Computed values

We ran HSE06 band edges on the r2SCAN+rVV10 line-up on an orthorhombic (Pca2_1) HfO2(001) ferroelectric capacitor with N-terminated VN(111) electrodes at zero bias (8 cation layers, rock-salt VN strained to match the film, abrupt interfaces, single domain, polarization referenced to cubic fluorite) (remark: this method missed its lab check; an electrode reconstructed) and found that its electron barrier (interface that the polarization points away from) is 2.96 eV, its electron barrier (interface that the polarization points toward) is 4.53 eV, its hole barrier (interface that the polarization points away from) is 3.28 eV and its hole barrier (interface that the polarization points toward) is 1.71 eV.
We ran r2SCAN-D4//ωB97X-D3(BJ) on the dissociation of gaseous SiN into Si and N atoms (parent molecule: silicon mononitride) (remark: not checked against measurements) and found that its bond dissociation energy at 0 K is 4.53 eV.
When the gas-phase dissociative ionization e⁻ + BMe2(PH3) → BMe(PH3) + CH3⁺ + 2 e⁻ is calculated with r2SCAN-D4//ωB97X-D3(BJ) (remark: not checked against measurements; a ground state's spin is unsure), the thermochemical threshold energy at 0 K is 13.75 eV.
We ran r2SCAN+rVV10 on one He atom in ordinary-density a-SiO2 constructed with a bond-switching algorithm (at the migration bottleneck of one glass model, inside a ring with 7 Si and 7 O members, centred 2.44 Å from the nearest atom before gas insertion, tightest contact 2.47 Å from guest He to host O) (remark: the glass is a bond-switching model) and found that its length of the hop over the barrier is 4.1 Å, its largest net move of an atom of the glass in the hop over the barrier is 0.1 Å, its barrier of that single hop from its shallower side (at coarser settings) is 0.10 eV and its barrier of that single hop from its deeper side (at coarser settings) is 0.11 eV.
We ran PBE0-D3(BJ)/SMD//B3LYP-D4 with 12 explicit outer waters on the conversion of aqueous [Cd(H2O)7]²⁺ to [Cd(C2H2N3)(H2O)5]⁺ with uptake of one C2H2N3⁻ and loss of 2 H2O (ligand, in any protonation state: 1,2,4-triazole) (remark: the same calculation in ωB97M-V/SMD missed its lab check; the method's mean absolute error on like measurements is 2.2 log units) and found that its log10 of the binding constant at 25 °C is 7.7.
We ran HSE06 on r2SCAN geometries on a Zn atom (bonded to 4 O; 3.05 Å from the defect) at interstitial H (charge -1; as H on metal; nearest metals Zn at 1.7 Å, In at 2.0 Å, Ga at 2.5 Å, Zn at 3.0 Å and In at 3.1 Å) in amorphous In-Ga-Zn-O (In:Ga:Zn = 4:2:3) (remark: such values missed their lab check; a learned potential made the glass; usually not the lowest form at this charge; includes a lasting rearrangement of the glass) and found that its quadrupole coupling C_Q of ⁶⁷Zn is -22.0 MHz.
We ran scalar-relativistic MP2 on an isolated neutral H–Sb atom pair (lowest potential curve found, separated-atom asymptote set to zero) (remark: not checked against measurements) and found that its interaction energy (0.05 Å apart) is 9520.7 eV, its interaction energy (0.07 Å apart) is 5943.2 eV, its interaction energy (0.1 Å apart) is 3451.1 eV, its interaction energy (0.125 Å apart) is 2385.9 eV, its interaction energy (0.15 Å apart) is 1740.1 eV and its interaction energy (0.2 Å apart) is 1037.7 eV.
We ran harmonic transition-state theory on RPBE//rev-vdW-DF2 on the dissociation of adsorbed C2H4 into adsorbed CH2CH and H on CH3C-precovered Rh(111) (6.0 CH3C per nm²) (A = 1.01 nm²) and found that its log10 of the backward rate constant in s⁻¹ (300 °C, per site at unit coverages) is 6.7.
We ran r2SCAN ΔSCF on C on O's site next to Cl on O's site in beta-Ga2O3 (C2/m) (charge -1, on the O site with 4 Ga at 1.87 to 2.07 Å and the O site with 3 Ga at 1.84 to 1.94 Å, atom: C with 4 Ga at 1.88 to 1.95 Å, part of the defect) (remark: such values missed their lab check) and found that its initial-state part of the C 1s shift (relative to interstitial C at charge +4) is -10.11 eV.
We ran RPBE at r2SCAN's lattice on a H interstitial defect adjacent to a Mg substitutional on Zr in baddeleyite (zirconium(IV) oxide) (charge state -1, C1 symmetry) and found that its bond length H-O (at the defect) is 0.999 Å and its distance H···O (to the nearest acceptor that the defect's H faces) is 1.717 Å.
When F at an interstitial site in amorphous In-Ga-Zn oxide (In:Ga:Zn = 2:2:1 at. ratio) (fluoride site in the -1 state, cation–F distances 2.18 Å (In), 2.22 Å (Ga), 2.46 Å (In), E_F at the CB edge, vs. ½F2) is calculated with DD-PBE0 (remark: a learned potential made the glass; not checked against measurements; one site in one model), the formation energy (charge -1) is -3.66 eV.
When N on C's site next to a vacancy of Si in 3C-SiC (F-43m) (3C polytype, charge 0, spin 3/2, about C3v symmetry, nucleus: C with 4 Si at 1.88 to 1.90 Å, 2.91 Å from the atom with the most spin, mean of 3 alike) is calculated with DD-PBE0 on HSE06 geometries (remark: a state with opposed spins is lower; not HSE06's ground state), the isotropic ¹³C hyperfine coupling a is 5.97 MHz, the axial ¹³C hyperfine coupling b (A∥ = a + 2b) is 1.69 MHz and the net spin on the atom (in its Voronoi cell) is 0.045 electrons.
We ran harmonic transition-state theory on r2SCAN+rVV10//rev-vdW-DF2 on the reaction IrF* → Ir* + F* on Ir(111) precovered with 3.9 CO per nm² (1.03 nm² cell) (remark: the same calculation in rev-vdW-DF2 missed its lab check on clean surfaces' barriers) and found that its log10 of the forward rate constant in s⁻¹ (200 °C) is -2.2, its log10 of the forward rate constant in s⁻¹ (300 °C) is 0.5 and its log10 of the forward rate constant in s⁻¹ (400 °C) is 2.4.
We ran r2SCAN meta-GGA on C at the symmetric [1-100] tilt grain boundary with (11-24) boundary plane in hcp Ru (one impurity atom per 0.65 nm²) (remark: only its sign was checked against measurements; the host has moments that may be an artifact) and found that its Rice-Wang change in the work of separation per solute atom (negative if embrittling) (solute at its most stable site on either fracture surface) is -0.39 eV and its change in the work of separation per area (solute at its most stable site on either fracture surface) is -0.10 J/m².
When an ordered monolayer of the thiol C10H5F17S (R-SH → RS* + ½ H2, R = 1H,1H,2H,2H-perfluorodecyl) on unmodified copper (111) (grafting density 2.6 molecules/nm², 1 per simulation cell) is calculated with rev-vdW-DF2 (remark: this kind of calculation missed its lab check; without the metal adatoms that real thiolates bind; such changes were mostly too negative), the change in work function on coating is -0.19 eV.
When an F atom (bonded to Mo; accepting an H bond from O; F-Mo 1.95 Å) of intact adsorbed MoF6 on a-Al2O3 with OH coverage of 7.2 nm⁻² (surface coverage 0.90 nm⁻²) is calculated with HSE06 ΔSCF on r2SCAN+rVV10 geometries (remark: not checked against measurements; one small patch, and a learned potential made the glass; the surface is metastable, as it has a lower form; includes a rearrangement of the slab; at best metastable, as a reacted form is lower; a bond of the surface opens), the core-level F 1s binding-energy shift (relative to F bonded to Mo in gaseous MoF6) is -3.67 eV.
We ran r2SCAN with semicore states on an O atom (bonded to 3 In and 1 Zn at 1.94 to 2.14 Å) in non-crystalline In-Zn oxide of metal composition In:Zn = 2:1 (defect-free, melt-quenched sample 2) (remark: such values missed their lab check; a learned potential made the glass) and found that its quadrupole coupling C_Q of ¹⁷O is -1.14 MHz.
We ran r2SCAN with HSE06 band edges on a Cr substitutional on Te in paratellurite (tellurium(IV) oxide) (under the most favourable growth conditions for the dopant, Δμ_Cr = -4.75 eV and Δμ_Te = -0.97 eV relative to the elemental phases) (remark: not checked against measurements) and found that its formation energy with Fermi level at valence band top (charge +2) is -0.40 eV, its formation energy with Fermi level at valence band top (charge +1) is 0.71 eV, its formation energy with Fermi level at valence band top (charge 0) is 2.15 eV, its formation energy with Fermi level at valence band top (charge -1) is 3.90 eV, its formation energy with Fermi level at valence band top (charge -2) is 7.16 eV and its formation energy with Fermi level in mid gap is 1.82 eV.
When Cp-covered Si-terminated NbSi2(10-12) (A = 1.53 nm²) is calculated with optB88-vdW//rev-vdW-DF2 (remark: not checked against measurements; the surface itself rearranges), the mean formation energy per adsorbate (5.2 per nm², against CH4(g) and H2(g)) is 5.79 eV and the mean formation energy per adsorbate (5.9 per nm², against CH4(g) and H2(g)) is 6.02 eV.
When CF3OCHF2 → CHF2OCF2 + F (gas phase) (parent molecule: difluoromethyl trifluoromethyl ether) is calculated with CCSD(T)//ωB97X-D3(BJ) (remark: not checked against measurements), the bond dissociation energy at 0 K is 5.45 eV.
We ran HSE06 on r2SCAN geometries on an O atom (bonded to 2 Ga and 1 Zn; 3.17 Å from the defect) at interstitial H (charge +1; as a hydroxyl; nearest metals In at 2.6 Å, Zn at 2.7 Å, Zn at 2.7 Å, Zn at 2.7 Å and Ga at 3.3 Å) in amorphous InGaZnO4 of low density (5.24 g/cm³) (remark: such values missed their lab check; a learned potential made the glass) and found that its quadrupole coupling C_Q of ¹⁷O is 5.03 MHz.
When the gas-phase ion-pair formation e⁻ + VO(OiPr)2 → V(OiPr)2⁺ + O⁻ + e⁻ is calculated with ωB97M-V//ωB97X-D3(BJ) (remark: not checked against measurements), the thermochemical threshold energy at 0 K is 11.20 eV.
When gaseous Si(tBu)Cl2⁻ (singlet, anion of: (tert-butyl)dichlorosilicon) is calculated with ωB97X-D3(BJ), the zero-point energy is 3.385 eV.
When a Be substitutional on Al in B2 ruthenium monoaluminide is calculated with r2SCAN meta-GGA (remark: not checked against measurements), the relaxation volume is -4.5 Å³, the slope of the formation energy with tensile biaxial strain in the (001) plane is 67 meV/% and the slope of the formation energy with tensile strain under uniaxial stress along [100] is 23 meV/%.
We ran transition-state theory on rev-vdW-DF2//r2SCAN+rVV10 on the ligand transfer F* + BCl3 → Cl* + BFCl2, which hands Cl to the added Al atom (originally bonded to 5 F) on α-AlF3(01-12) with one added AlF3 unit (1.92 nm² cell) (remark: r2SCAN+rVV10 missed its lab check on barriers; a higher saddle may lie on the way; much of the barrier may be the way back from a partly reacted state; the barrier may be largely the molecule's release from another site) and found that its log10 of the rate of crossing the barrier in s⁻¹ (from the gas at 1 Torr, per free site, 150 °C) is -3.1, its log10 of the rate of crossing the barrier in s⁻¹ (from the gas at 1 Torr, per free site, 250 °C) is -2.3, its log10 of the rate of crossing the barrier in s⁻¹ (from the gas at 1 Torr, per free site, 350 °C) is -1.7, its log10 of the rate constant of crossing the barrier in s⁻¹ (from the adsorbed state, 150 °C) is 0.6, its log10 of the rate constant of crossing the barrier in s⁻¹ (from the adsorbed state, 250 °C) is 3.0 and its log10 of the rate constant of crossing the barrier in s⁻¹ (from the adsorbed state, 350 °C) is 4.6.
When YPd2Si (Pnma, orthorhombic) (structure relaxed with r2SCAN, axes chosen so that a > b > c) is calculated with r2SCAN + spin-orbit coupling, the ballistic conductance per area (across the (111) plane) is 0.236 ×10¹⁵ S/m².
When a Zn atom (bonded to 3 O at 1.90 to 1.95 Å; 3.5 Å into the amorphous InGaZnO4 from the interface) in a stack of amorphous SiO2 on amorphous InGaZnO4 is calculated with HSE06 ΔSCF (remark: atoms' shifts narrowly missed their lab check; one small model of the interface), the core-level Zn 2p binding-energy shift (relative to the mean line inside the amorphous InGaZnO4) is 0.23 eV.
When Na/1H-MoS2 free-standing monolayer with a four-S vacancy cluster made of two adjacent empty columns (one Na atom) is calculated with RPBE on r2SCAN+rVV10 geometries (remark: not checked against measurements), the barrier to pass through the sheet from where it lands is 4.11 eV.
We ran HSE06-D3(BJ)//r2SCAN+rVV10 on the etch step HF(g) → F (on 1 In) + H (on 1 As) (HF splitting its H-F bond, starting over In and As) on bare In0.5Ga0.5As(110) (1.46 nm² cell) (remark: not checked against measurements; the alloy is an ordered stand-in) and found that its adsorption energy before reaction (negative if bound) is -0.55 eV, its reaction energy (from the separated reactants to the product) is -0.40 eV and its energy of the same dissociation (from the separated reactants to its lowest product found, which may be bonded otherwise than in the equation) is -0.55 eV.
When the reaction of adsorbed SiH4 with adsorbed F to form adsorbed SiH3 and adsorbed HF on the Si-terminated (111) surface of TiSi2 in the C54 structure is calculated with rev-vdW-DF2 (remark: not checked against measurements; a pose with a barely broken bond is lower), the reaction energy (each species adsorbed separately) is 0.72 eV.
When the surface reaction SiHCl_ads → SiH_ads + Cl_ads on CoSi(100), Co/Si termination is calculated with harmonic transition-state theory on optB88-vdW//rev-vdW-DF2 (remark: the same calculation in rev-vdW-DF2 missed its lab check on barriers), the log10 of the forward rate constant in s⁻¹ (200 °C) is 10.9, the log10 of the forward rate constant in s⁻¹ (300 °C) is 11.2, the log10 of the forward rate constant in s⁻¹ (400 °C) is 11.4 and the log10 of the backward rate constant in s⁻¹ (300 °C, per site at unit coverages) is 11.8.
When the gas-phase dissociation Nb(NtBu)(NEt2)2⁺ (rearranged) → Nb(NtBu)(NEt2) + NEt2⁺ (rearranged) is calculated with ωB97M-V//ωB97X-D3(BJ) (remark: not checked against measurements; a ground state's spin is unsure), the dissociation energy at 0 K is 3.46 eV.